DFT results

Compound & Space group & Case & Method & Remark & Result \\
\hline
atomic H adsorbed on fluorinated bixbyite Y2O3(111), with 9.3 F per nm² & - & coverage 0.52 per nm² & rev-vdW-DF2//r2SCAN+rVV10 & not checked against measurements; a self-trapped state could be lower; the gap nearly closes, so it's sensitive to the cell and method; one of several forms of this termination & electronic adsorption energy ΔE$_{ads}$, exothermic negative -1.08 eV; E$_{ads}$ (vs. ½ H$_{2}$) 1.35 eV \\
bare W(110) & - & bis(cyclopentadienyl)dimethylhafnium adsorbed on a full inhibitor layer of 3-hexyne (bound by hexyne → C6H9* + ½ H2; 3.4 per nm²), less one molecule per cell,, 1.48 nm² cell & transition-state theory on r2SCAN+rVV10 & not checked against measurements; with estimated vibrations & activation energy for molecular desorption from the Arrhenius equation at 250 °C 0.69 eV; base-10 logarithm of the Arrhenius A factor for non-dissociative desorption in s⁻¹ at 250 °C 17.8; log10(k$_{des}$/s⁻¹) for molecular desorption at 150 °C 9.5; log10(k$_{des}$/s⁻¹) for molecular desorption at 250 °C 11.1; log10(k$_{des}$/s⁻¹) for molecular desorption at 350 °C 12.2 \\
rutile TiO2 & P42/mnm & Hf on Ti's site, charge 0 & r2SCAN & such values missed their lab check, which had only other elements & initial-state Ti 2p BE shift vs. the perfect crystal (avg. of 2 atoms, 3.0 Å from defect center) -0.10 eV \\
vacant Pt site in free-standing monolayer 1T-PtS$_{2}$ & - & - & HSE06 & the defect holds the carrier little better than the perfect sheet does; such values missed their lab check & (2+/+) CTL above the VBM -0.38 eV; (2+/+) CTL below the CBM 3.07 eV; charge-state transition energy E(+2/+1) on the absolute vacuum scale -7.40 eV \\
SnBr$_{4}$(s) & - & 4 formula units per primitive cell of the P21/c molecular crystal & rev-vdW-DF2 & - & average Sn–Br bond length 2.482 Å; shortest nonbonded Br...Br distance between molecules 3.85 Å; closest approach of tin and bromine atoms in different molecules 4.19 Å \\
adsorbed CH$_{3}$ on the (111) surface of molybdenum & - & A = 1.2 nm² & rev-vdW-DF2 & - & Φ at 0.8 adsorbates per nm² 4.12 eV; mean atoms-in-molecules (Bader) net charge per adsorbate at 0.8 per square nanometre -0.52 e; Φ at 3.3 adsorbates per nm² 3.72 eV; mean atoms-in-molecules (Bader) net charge per adsorbate at 3.3 per square nanometre -0.54 e; Φ at 5.8 adsorbates per nm² 3.67 eV; mean atoms-in-molecules (Bader) net charge per adsorbate at 5.8 per square nanometre -0.52 e \\
the aqueous cleavage of the Si-N bond of Si(NH2)3-NHSiH3 (a cluster model of silicon nitride) by HF & - & 3 further explicit waters, etchant at 1 mol/L, associative path & DLPNO-CCSD(T)/CBS//B3LYP-D4 plus ωB97M-V/SMD solvation & this method missed its lab check; the change with temperature is unreliable; probably overstates the barrier, as another protonated group would leave first; ωB97M-V's Si-N barriers are far below those from measured etch rates & log10 of the pseudo-first-order Eyring rate constant per bond in s⁻¹ at 80 °C and 1 mol/L etchant 3.0 \\
monoclinic HfO2 & P21/c & interstitial O next to interstitial O, charge -1, spin 1/2, about C1 symmetry, nucleus: O with 3 Hf at 2.04 to 2.11 Å, 2.52 Å from the atom with the most spin & r2SCAN on HSE06 geometries & this charge is never the stable one; in a test radical the isotropic part was over 25% off the all-electron value & isotropic hyperfine interaction with the oxygen-17 nucleus -10.7 MHz; ¹⁷O anisotropic hfi parameter (A∥ − a)/2 -5.93 MHz \\
the gas-phase reaction WF3 → WF2 + F & - & - & ωB97M-V//PBE0-D3(BJ) & spin-orbit coupling is treated only roughly; a ground state's spin is unsure & Δ$_{r}$H(298 K) 514.7 kJ/mol \\
a free-standing (-111) film of 6 cation layers cut from monoclinic (P21/c) ZrO2 & - & bare, doped with 2 Gd for Zr and 1 O vacancy per 44 Å² cell, dopants in the middle layers & r2SCAN+rVV10 & not checked against measurements & energy of solution of bixbyite Gd$_{2}$O$_{3}$ with formation of monoclinic ZrO$_{2}$ 0.673 eV per Gd; magnitude of the dopant-induced change in the vacuum potential step across the slab 0.45 eV \\
a-SiO$_{2}$ with a low mass density & - & one CO molecule, most favorable site in one cell, center to nearest glass atom 3.28 Å before insertion, shortest contact after insertion 3.23 Å for C–O & PBE0-D3(BJ) on r2SCAN+rVV10 geometries & not checked against measurements; the glass is a bond-switching model & binding energy of the dissolved species in the host (free gas as zero, negative if bound) -0.32 eV \\
Cu(111) (clean surface) & - & reaction Hf(NO3)4 → HfN4O12* (with its ring open) at a full inhibitor layer of butanethiol (bound by BuSH → C4H9S* + ½ H2; 6.1 per nm²), supercell area of 1.48 nm² & optB88-vdW//r2SCAN+rVV10 & not checked against measurements; a product has no bond to the surface, and might desorb; a surface atom is drawn up, over an unknown barrier & energy change of reaction from isolated reactants to adsorbed products 0.02 eV \\
the reaction Ru(acac)2(CO)2* → Ru(acac)(CO)2* + acac* on Ru(0001) precovered with 1.3 acac per nm² & - & 1.59 nm² cell, acac: acetylacetonate & optB88-vdW//rev-vdW-DF2 & the same calculation in rev-vdW-DF2 missed its lab check on clean surfaces' barriers; the barrier may be too high, as the path starts above the reactants' lowest state; the saddle is mainly another motion than the bond's breaking & E$_{a}$ from the adsorbed reactant 1.10 eV \\
InAs (F-43m) with a substitutional silicon concentration of 1.1×10²¹ cm⁻³ (6.25% of the arsenic sublattice) & - & non-SOC calculation, ordered array of charge-neutral dopants, undoped r2SCAN+rVV10 cell parameters & LAK on r2SCAN geometries & not checked against measurements & ε$_{v}$ − ε$_{F}$ for the undoped host with a jellium background at matched hole concentration 0.271 eV \\
amorphous In-Ga mixed oxide with a molar In-to-Ga ratio of 1:5 & - & O atom (bonded to 1 In and 2 Ga; 3.16 Å from the defect) at interstitial H (charge +1; as a hydroxyl; nearest metals In at 2.4 Å, Ga at 2.5 Å, In at 2.6 Å, Ga at 3.0 Å and Ga at 3.4 Å) & r2SCAN & not checked against measurements; a learned potential made the glass; without the cell's charged background, about 0.2 eV higher per unit of positive charge; with the core hole its sign may differ & initial-state contribution to the O 1s binding energy shift from the average over O atoms in the defect-free film 0.14 eV; change in the atom's initial-state O 1s binding energy on introducing the defect -0.10 eV \\
a-In–Ga–Zn–O with cation ratio In:Ga:Zn = 1:3:6 & - & Ga atom (neighbours O at 1.79, 1.86, 1.88 and 1.88 Å; nearest metal Zn at 2.83 Å; 2.54 Å from the defect) at interstitial H (charge 0; as H on metal; nearest metals Ga at 1.8 Å, Ga at 2.5 Å, Zn at 2.7 Å, Zn at 3.1 Å and Zn at 3.3 Å) & LAK on r2SCAN geometries & a learned potential made the glass; the isotropic part lacks core polarization; this form is never the stable one in HSE06 & isotropic ⁶⁹Ga hyperfine interaction A$_{iso}$ -41.2 MHz; smallest-magnitude principal value of the ⁶⁹Ga hyperfine tensor -39.9 MHz; principal ⁶⁹Ga hyperfine coupling constant of intermediate magnitude -41.3 MHz; largest-magnitude ⁶⁹Ga A-tensor principal component -42.5 MHz \\
yttrium and niobium co-doped tetragonal-phase ZrO$_{2}$ (P42/nmc), at 3.12% and 3.12% of cation sites, respectively & - & unstressed, disorder represented by a single Zr$_{30}$YNbO$_{64}$ quasirandom cell & PBEsol & not checked against measurements & short lattice constant of the pseudocubic cell 5.072 Å; b$_{pc}$ (a$_{pc}$ ≤ b$_{pc}$ ≤ c$_{pc}$) 5.077 Å; longest pseudocubic lattice constant 5.183 Å \\
amorphous In-Zn mixed oxide with a molar In-to-Zn ratio of 5:1 & - & O atom (bonded to 3 In and 1 Zn; 2.91 Å from the defect) at an O vacancy (charge 0; the missing O was bonded to 3 In and 1 Zn; nearest metals In at 1.8 Å, Zn at 2.4 Å, In at 2.6 Å, In at 2.7 Å and In at 3.0 Å) & HSE06 on r2SCAN geometries & such values missed their lab check; a learned potential made the glass; it may ionize in a larger cell & oxygen-17 quadrupolar coupling C_Q 1.25 MHz \\
amorphous Al$_{2}$O$_{3}$ with one added Ir atom & - & q = 0, average of the lowest-energy sites of the cells & HSE06 on r2SCAN geometries & not checked against measurements; a learned potential made the glass & formation energy with μ_Ir set to the energy of an isolated Ir atom -2.17 eV \\
a-In–Ga–Zn–O with cation ratio In:Ga:Zn = 5:1:6 & - & In atom (neighbours O at 2.13, 2.19, 2.23, 2.26 and 2.32 Å; H at 1.87 Å; nearest metal In at 3.29 Å; 1.87 Å from the defect) at interstitial H (charge -1; as H on metal; nearest metals In at 1.9 Å, In at 1.9 Å, In at 2.8 Å, Zn at 3.0 Å and Zn at 3.2 Å) & r2SCAN & not checked against measurements; a learned potential made the glass; usually not the lowest form at this charge; without the cell's charged background, about 0.2 eV higher per unit of positive charge; with the core hole its sign may differ & initial-state contribution to the In 1s binding energy shift from the average over In atoms in the defect-free film 0.38 eV; change in the atom's initial-state In 1s binding energy on introducing the defect 0.22 eV \\
the reaction SiF3I* → SiF2I* + F* on Si-terminated IrSi(011) (axes b < a < c) & - & - & r2SCAN+rVV10//rev-vdW-DF2 & the same calculation in rev-vdW-DF2 missed its lab check; the path may rise further; only an estimate, as no saddle converged; further bonds break past the saddle & E$_{a}$ from the adsorbed reactant 0.43 eV; transition-state energy relative to the gas-phase reactant -0.08 eV \\
the aqueous cleavage of the Si-N bond of Si(NH2)2F-NHSiH3 (a cluster model of silicon nitride) by F⁻ & - & 1 further explicit water, etchant at 1 mol/L, associative path & ωB97M-V/SMD//B3LYP-D4 & this method missed its lab check; with so few waters the separated reactants lie too high, so the etchant seems too reactive; ωB97M-V's Si-N barriers are far below those from measured etch rates & free energy of activation ΔG$_{act}$ (25 °C, max. rise from reactants or any prior minimum) 85.9 kJ/mol; log10 of the pseudo-first-order Eyring rate constant per bond in s⁻¹ at 25 °C and 1 mol/L etchant -2.3; base-10 logarithm of the second-order rate constant per bond in L/(mol·s) from the Eyring equation at 25 °C and infinite dilution 2.3 \\
carbon-containing Σ = 3 (112)[1-10] symmetrical tilt boundary in face-centred cubic Rh & - & interstitial solute, areal density 5.65 nm⁻² & r2SCAN + Landauer transport & this method missed its lab check on pure metals' clean boundaries; the solute changed the boundary's structure; the functionals differ widely on the added resistance; may not be converged & additional specific resistance due to the solute 0.036 fΩ m²; Sharvin-corrected specific resistance 0.404 fΩ m²; average electron reflection coefficient 48.3 %; Landauer–Büttiker conductance per unit area 1.196 ×10¹⁵ S/m² \\
elementary step AlH(CH$_{3}$)Cl* → AlHCl* + CH$_{3}$* on IrAl(110) with mixed Al/Ir termination & - & - & harmonic transition-state theory on rev-vdW-DF2 & this method missed its lab check on barriers; a bond is so stretched that an adsorbate may be little more than its pieces & log10 of the forward rate coefficient in s⁻¹ at 200 °C 4.1; log10 of the forward rate coefficient in s⁻¹ at 300 °C 5.5; log10 of the forward rate coefficient in s⁻¹ at 400 °C 6.5; log₁₀(k_−1/s⁻¹), reverse step, per site with θ = 1 for each reacting adsorbate, T = 300 °C 5.6 \\